Computed values

Task: estimate the r2SCAN+rVV10 result for cubic K₂LiGdCl₆ (space group Fm3̄m).
Answer: highest NQR line (Cl) 2.61 MHz

Task: estimate the r2SCAN+rVV10 result for cubic Fr₂NaScBr₆ (space group Fm3̄m).
Answer: highest NQR line (Br) 48.6 MHz

Task: estimate the r2SCAN+rVV10 result for rhombohedral KLi₂SbI₆ (space group R3̄).
Answer: highest NQR line (I) 170 MHz

Task: estimate the r2SCAN+U result for cubic Ba₂FeInO₆ (space group Fm3̄m).
Answer: highest NQR line (O) 2.53 MHz

Q: What does r2SCAN give for Li6MgBr2Cl6 (space group Fm-3m)?
A: The highest NQR line (Cl) is 0.522 MHz.

Task: estimate the r2SCAN+rVV10 result for cubic Fr₂KGaCl₆ (space group Fm3̄m).
Answer: highest NQR line (Cl) 12.4 MHz

Task: estimate the r2SCAN result for cubic Ag₂ZrTeO₆ (space group Fm3̄m).
Answer: highest NQR line (O) 1.91 MHz

Task: estimate the r2SCAN+U result for cubic Tl₂CdMnF₆ (space group Fm3̄m).
Answer: highest NQR line (Mn) 0.056 MHz, field gradient Vzz (F) 6.51 ×10²¹ V/m² and field gradient's asymmetry (F) 0.00

Q: What does r2SCAN give for cubic Ba2BiTaO6 (space group Fm-3m)?
A: The highest NQR line (O) is 0.301 MHz.

Q: What does r2SCAN give for Ba2RhTiO6 (space group Fm-3m)?
A: The highest NQR line (O) is 1.74 MHz.

Q: What does r2SCAN give for cubic Ba₂ScIrO₆ (space group Fm3̄m)?
A: The highest NQR line (O) is 1.49 MHz.

Q: What does r2SCAN+rVV10 give for KLi2SbCl6 (space group R-3)?
A: The highest NQR line (Cl) is 8.74 MHz.

Q: What does r2SCAN give for Ba2PbZrO6 (space group Fm-3m)?
A: The highest NQR line (O) is 1.11 MHz.

Task: estimate the r2SCAN+rVV10 result for cubic Rb₂LiErCl₆ (space group Fm3̄m).
Answer: highest NQR line (Cl) 3.69 MHz

Task: estimate the r2SCAN+rVV10 result for Fr2LiLaI6 (space group Fm-3m).
Answer: highest NQR line (I) 51.6 MHz

Q: What does r2SCAN give for cubic Rb₂CaPuO₆ (space group Fm3̄m)?
A: The highest NQR line (O) is 0.980 MHz.

Q: What does r2SCAN give for tetragonal Zr₂FeCo (space group P4/mmm)?
A: The highest NQR line (Co) is 1.20 MHz.

Task: estimate the r2SCAN+rVV10 result for MgCd3S4 (space group P-43m).
Answer: highest NQR line (S) 2.33 MHz

Task: estimate the r2SCAN result for cubic CaRh₄Sb₁₂ (space group Im3̄).
Answer: highest NQR line (Sb) 52.8 MHz

Task: estimate the r2SCAN+U result for cubic Ba₂MnUO₆ (space group Fm3̄m).
Answer: highest NQR line (O) 0.303 MHz

Q: What does r2SCAN give for hexagonal LiY₃GeS₇ (space group P6₃)?
A: The highest NQR line (Ge) is 0.997 MHz.

Task: estimate the r2SCAN+U+rVV10 result for cubic Cs₂MnVBr₆ (space group Fm3̄m).
Answer: highest NQR line (Br) 87.3 MHz

Q: What does r2SCAN+rVV10 give for orthorhombic Cs₂BeVS₄ (space group Fddd)?
A: The highest NQR line (S) is 1.92 MHz.

Q: What does r2SCAN+rVV10 give for elpasolite Cs₂LiYCl₆?
A: The highest NQR line (Cl) is 4.22 MHz.

Task: estimate the r2SCAN result for NaSrIrH6 (space group F-43m).
Answer: highest NQR line (H) 0.064 MHz

Q: What does r2SCAN+rVV10 give for Fr2TlInCl6 (space group Fm-3m)?
A: The highest NQR line (Cl) is 11.5 MHz.

Task: estimate the r2SCAN result for cubic TlBa₂SbO₆ (space group Fm3̄m).
Answer: highest NQR line (O) 2.23 MHz

Task: estimate the r2SCAN result for LiBa2CuH6 (space group Fm-3m).
Answer: highest NQR line (H) 0.0071 MHz

Task: estimate the r2SCAN+rVV10 result for Fr2AuAsCl6 (space group Fm-3m).
Answer: highest NQR line (Cl) 19.1 MHz

Q: What does r2SCAN give for cubic Tl₂ThTeO₆ (space group Fm3̄m)?
A: The highest NQR line (O) is 1.97 MHz.

Q: What does r2SCAN give for Ba2CaReO6 (space group Fm-3m)?
A: The highest NQR line (O) is 0.223 MHz.

Task: estimate the r2SCAN+U result for A-site-ordered perovskite YCu₃Mn₄O₁₂.
Answer: highest NQR line (O) 1.32 MHz